DFT results

We ran r2SCAN meta-GGA on Ga4P3As (Amm2) (+2.25% uniaxial strain along [100]) and found that its static dielectric constant κ is 12.1.